Calculated properties

r²SCAN on r²SCAN+rVV10 geometries gives the Ca_Li defect at the (11-20) 180° domain wall in R3c LiNbO3 (Y wall, defect charge +1, fractional position (0.25, 0.25, 0.25) in the non-polar parent's rhombohedral cell, areal density one defect per 82 Å²) (remark: not checked against measurements; uncorrected for its images' field, which can attract the wall) a barrier for the wall to step through the defect (easier direction) of 0.119 eV, a barrier for the wall to step through the defect (harder direction) of 0.156 eV, a highest overall climb for the wall to pass the defect (easier direction) of 0.246 eV and a highest overall climb for the wall to pass the defect (harder direction) of 0.247 eV. r²SCAN predicts that a Ga atom (bonded to 5 O; 3.12 Å from the defect) at interstitial H (charge -1; as a hydroxyl; nearest metals In at 2.6 Å, Zn at 2.6 Å, Ga at 2.7 Å, In at 2.7 Å and In at 2.7 Å) in amorphous-phase InGaZnO4 (remark: such values missed their lab check; a learned potential made the glass; metals trap two of the electrons, and in HSE06 such forms are almost never as stable as charge +1) has a quadrupole coupling C_Q of ⁷¹Ga of 11.4 MHz and a field-gradient asymmetry η of 0.43. DD-PBE0 on HSE06 geometries predicts that interstitial W in diamond cubic Si in Fd-3m (charge +1, spin 1/2, about C3v symmetry, nucleus: Si with 4 Si at 2.35 to 2.37 Å, 5.93 Å from the atom with the most spin, mean of 3 alike) (remark: sensitive to the k-mesh; the isotropic part lacks core polarization) has an isotropic ²⁹Si hyperfine coupling a of -6.65 MHz and an axial ²⁹Si hyperfine coupling b (A∥ = a + 2b) of -1.17 MHz. r²SCAN+rVV10 gives an SnS-type monolayer of SnTe (in a form with no polar shift, on the polar form's lattice) (remark: not checked against measurements) an energy relative to the polar form of 15.22 meV per 4-atom cell. transition-state theory on ωB97M-V//r²SCAN+rVV10 gives the reaction [C4H7O2]* + MoO2Cl2 → Cl* + [C4H7O2]MoO2Cl at a full inhibitor layer of butanoic acid (bound by nPrCOOH + OH* → C4H7O2* + H2O; 3.4 per nm²), less one molecule per cell, on amorphous SiO2 with 4.1×10¹⁴ OH/cm² (A = 1.45 nm², P = 10 Pa) (remark: not checked against measurements; from a constrained structure, not a true saddle; one patch of a glass that a learned potential made; the slab has a lower form; with estimated vibrations) a log10 of the rate constant of the reaction from the adsorbed state in s⁻¹ (400 °C) of 1.2. GGA-PBEsol predicts that wz-AlN with a cation-site Sc concentration of 41.7% ((0001) film, in-plane biaxial strain -3%, a single quasi-random Al28Sc20N48 configuration) (remark: not checked against measurements) has a longitudinal sound speed along c at open circuit of 8.66 km/s. transition-state theory on r²SCAN+rVV10 gives Mo(CO)6 adsorbed on a full inhibitor layer of iodoethane (bound by EtI → C2H4* + I* + ½ H2; 2.7 per nm²) on W (110), bare (A = 1.48 nm², P = 10 Pa) (remark: not checked against measurements; with estimated vibrations) a log10 of the equilibrium fractional coverage by the intact molecule, ignoring reactions (250 °C) of -8.9. rev-vdW-DF2 gives the reaction Mo((CH3)3CN)2(C2H5)Cl* + H* → Mo((CH3)3CN)2Cl* + C2H6* on Mo(110) (remark: this method missed its lab check; a bond is so stretched that an adsorbate may be little more than its pieces; the barrier may be far too high, as the path may not begin at the reactant's lowest pose) an activation barrier from the separately adsorbed reactants of 1.08 eV. ωB97M-V//ωB97X-D3(BJ) predicts that gaseous Hf(NMe2)3(OH) (name: tris(dimethylamido)(hydroxo)hafnium) has a change in the cation's energy on relaxing from the neutral's geometry of -0.76 eV. HSE06 on r²SCAN geometries gives the 90° partial dislocation of Shockley type in cubic aluminum phosphide in F-43m, No. 216 (Burgers vector 1/6⟨112⟩, line along ⟨110⟩, glide plane (111), core structure: glide set, with the double-period reconstruction, dipole array with cores 19 Å apart) (remark: not checked against measurements) a line energy (core, elastic and stacking fault parts, mean of the Al and P cores) of 0.674 eV/Å. r²SCAN+rVV10 gives Ru(EtCp)2 adsorbed on hydroxylated anatase TiO2(001), with 4.7 terminal OH per nm² (coverage 0.78 per nm², intact) (remark: not checked against measurements; the real surface's reconstruction is left out) an adsorption energy (negative if bound) of -1.05 eV. LDA gives Mg and W co-doped wurtzite GaN (25% and 8.33% of cation sites, respectively) (zero external stress, random alloy modelled by one Ga32Mg12W4N48 SQS) (remark: not checked against measurements; the gap is narrow, which makes responses unsure) an electromechanical coupling kt² of 3.8 %. HISS predicts that fluorine interstitial (F_i) in a-In-Ga-Zn-O with In:Ga:Zn = 3:1:1 (fluoride site in the -1 state, F–cation distances 2.13 Å (Ga) and 2.13 Å (In), EF at the CB edge, ref. ½F2) (remark: a learned potential made the glass; not checked against measurements; one site in one model) has a formation energy (charge -1) of -3.07 eV. optB88-vdW//r²SCAN+rVV10 predicts that the reaction [C3H8N]* + Hf(NMe2)4 → NMe2* + [C3H8N]Hf(NMe2)3* (Hf(NMe2)4 = tetrakis(dimethylamido)hafnium) at a full inhibitor layer of trimethylamine (bound by NMe3 → C3H8N* + ½ H2; 3.2 per nm²) on bare Ru(0001) (1.57 nm² cell) (remark: not checked against measurements; from a constrained structure, not a true saddle; the true top may be higher) has a transition-state energy (relative to the separated reactants) of 0.40 eV and an activation barrier (from the adsorbed state) of 1.35 eV. a collision-limit estimate on CCSD(T)//PBE0-D3(BJ) predicts that the gas-phase reaction InCl3(NH3) → InCl3 + NH3 (remark: not checked against measurements) has a log10 of an upper bound on the high-pressure rate constant in s⁻¹ (200 °C) of 3.8, a log10 of an upper bound on the high-pressure rate constant in s⁻¹ (300 °C) of 6.1 and a log10 of an upper bound on the high-pressure rate constant in s⁻¹ (400 °C) of 7.7. HSE predicts that the point defect Ti_i in 2H-tungsten disulfide (remark: a lower state may be missing; a less sure level; less sure for a partly filled d or f shell; this method missed its lab check) has a transition level above valence band (+2/+1) of 1.07 eV and a transition level below conduction band (+2/+1) of 0.52 eV. transition-state theory on r²SCAN+rVV10 gives the reaction O-H* + MoO2Cl2 → O-MoO2Cl* + HCl (first ligand exchange) on hydroxylated wurtzite ZnO(0001), with 5.6 bridging OH per nm² (1.08 nm² cell) (remark: this method missed its lab check on barriers; a higher saddle may lie on the way; a more strongly bound state lies off this path; other bonds change too; the polar slab has an unscreened field; the products lie above the transition state) a log10 of the rate constant of crossing the barrier in s⁻¹ (from the adsorbed state, 100 °C) of -3.4, a log10 of the rate constant of crossing the barrier in s⁻¹ (from the adsorbed state, 200 °C) of 0.2, a log10 of the rate constant of crossing the barrier in s⁻¹ (from the adsorbed state, 300 °C) of 2.6 and a log10 of the rate constant of crossing the barrier in s⁻¹ (from the adsorbed state, 400 °C) of 4.2. scalar-relativistic Hartree-Fock gives an isolated pair of neutral Na and Ni atoms (lowest electronic state found, spin-unrestricted) (remark: unlike r2SCAN's) a net number of unpaired spins (2.2 Å apart) of 3. r²SCAN+rVV10 gives the removal of one surface atom as AlH3(g) on initially clean Al(111) after adsorption of 3.6 H atoms per nm² (surface unit cell of 0.83 nm²) (remark: not checked against measurements; an upper bound) a removal energy (at the easiest site found, with any ligands taken from the surface) of 1.54 eV. r²SCAN gives Na on Hf's site in HfO2 in Pca21 a unpaired electrons (charge -1) of 0.0, a unpaired electrons (charge -2) of 1 and a unpaired electrons (charge -3) of 0.0. ωB97X-D3(BJ) predicts that the MoO2Br2 + HOSiH2OSiH2OH → MoO2(OSiH2OSiH2OH)Br + HBr transition state (gas phase) (singlet path; second reactant: a molecular model of a pair of neighbouring silanols; surface modeled: silica) (remark: another of the model's groups binds in the highest saddle, which may lie too low) has a magnitude of the imaginary frequency of 611 cm-1, a Mo-O distance (additional bond between the two reactants) of 2.42 Å, a Mo-O Mayer bond order (additional bond between the two reactants) of 0.25 and a total Hirshfeld charge on the first reactant's atoms of -0.05 e. r²SCAN+rVV10 gives Ca and Zr co-doped wurtzite AlN (8.33% and 8.33% of cation sites, respectively) ((0001) film, in-plane biaxial strain -2%, a single quasi-random Al40Ca4Zr4N48 configuration) a mean Bader charge of Al of 2.49 e, a mean Bader charge of Ca of 1.42 e, a mean Bader charge of Zr of 2.29 e and a mean Bader charge of N of -2.39 e. LAK on r²SCAN geometries predicts that an O atom (neighbours Ga at 1.85 Å (which has 3 O), In at 2.10 Å (5 O), In at 2.22 Å (6 O); 2.73 Å from the defect) at an O vacancy holding one H (charge +1; as H on metal; the missing O was bonded to 1 In, 1 Ga and 1 Zn; nearest metals Ga at 1.7 Å, Zn at 1.9 Å, In at 2.9 Å, Zn at 3.5 Å and Ga at 3.5 Å) in amorphous In-Ga-Zn-O (In:Ga:Zn = 1:2:1) (remark: such values missed their lab check; a learned potential made the glass; includes a lasting rearrangement of the glass) has a quadrupole coupling C_Q of ¹⁷O of 3.75 MHz and a field-gradient asymmetry η of 0.57. r²SCAN+rVV10 gives initially clean Ni(100) after adsorption of 12.5 H atoms per nm² (surface unit cell of 0.96 nm²) a number of broken back bonds in the cell of 0.0. rev-vdW-DF2 gives the reaction TiI4(g) + 3/5 [AlI3]2(g) + 7/2 H2(g) → TiAl(s) + 1/5 AlI3(g) + 7 HI(g) (remark: this method missed its lab check, putting depositions too far uphill) an electronic reaction energy of 6.98 eV, a reaction free energy with each gas at 1 bar (200 °C) of 5.26 eV, a reaction free energy with each gas at 1 bar (300 °C) of 4.95 eV and a reaction free energy with each gas at 1 bar (400 °C) of 4.64 eV. r²SCAN with semicore states predicts that an O atom (bonded to 2 Ga and 1 Zn at 1.92 to 2.00 Å) in amorphous In-Ga-Zn-O (In:Ga:Zn = 1:3:2) (defect-free, melt-quenched sample 2) (remark: such values missed their lab check; a learned potential made the glass) has a quadrupole coupling C_Q of ¹⁷O of 3.82 MHz. r²SCAN + defect scattering theory gives off-center substitutional Cl at the Al site in hexagonal Al-W compound Al₅W in P6₃22, hexagonal (Al site, Wyckoff position 6g) (remark: not checked against measurements; only the initial slope, as a whole at.% may add far less) a residual resistivity in the dilute limit (averaged over directions) of 26.7 μΩ cm per at.%, a residual resistivity in the dilute limit (along a) of 26.5 μΩ cm per at.% and a residual resistivity in the dilute limit (along c) of 27.1 μΩ cm per at.%. dielectric-dependent range-separated hybrid r²SCAN predicts that N on Sb's site in free-standing monolayer antimonene (buckled honeycomb) (remark: depends on the cell's size; such values missed their lab check) has a transition level above valence band (0/-1) of 2.19 eV, a transition level below conduction band (0/-1) of 0.34 eV and a transition level relative to the vacuum level (0/-1) of -3.44 eV. RPBE//r²SCAN+rVV10 gives the reaction F(g) → F(surface) on initially bare Si0.5Ge0.5(100), with buckled dimers (p(2×2)), after adsorbing 4.9 F per nm² (surface unit cell of 1.23 nm²) (remark: r2SCAN+rVV10 missed its lab check on metals; a rebuilt layer, which a real surface needn't reach; one random arrangement of the alloy) a mean reaction energy (from zero up to this coverage) of -5.04 eV. r²SCAN + T-matrix and Boltzmann transport gives the point defect Mo_i in ZB gallium arsenide (neutral charge state) (remark: this method missed its lab check) a threshold defect concentration (lowering the lattice thermal conductivity at 300 K by 10%) of 6.9e+18 cm⁻³ and a threshold defect concentration (lowering the lattice thermal conductivity at 300 K by 50%) of 1.1e+20 cm⁻³. HSE06+rVV10 on r²SCAN+rVV10 geometries predicts that one Hf atom on suspended graphene containing a single C vacancy (remark: the same calculation in r2SCAN+rVV10 missed its lab check) has a binding energy (at its deepest site, against the free atom, positive if bound) of 9.02 eV, an energy relative to the free atom (at the transition state for passing through) of -3.73 eV, an energy relative to an adatom on the pristine sheet (at its deepest site) of -7.40 eV and an energy relative to an adatom on the pristine sheet (at the transition state for passing through) of -2.10 eV. HSE06 on r²SCAN geometries gives an In atom (bonded to 5 O; 2.72 Å from the defect) at interstitial H (charge +1; as a hydroxyl; nearest metals Ga at 2.4 Å, In at 2.7 Å, In at 2.7 Å, Ga at 2.9 Å and Ga at 3.1 Å) in amorphous In-Ga-Zn-O (In:Ga:Zn = 4:1:1) (remark: such values missed their lab check, which had only other elements; a learned potential made the glass) a quadrupole coupling C_Q of ¹¹⁵In of -139 MHz.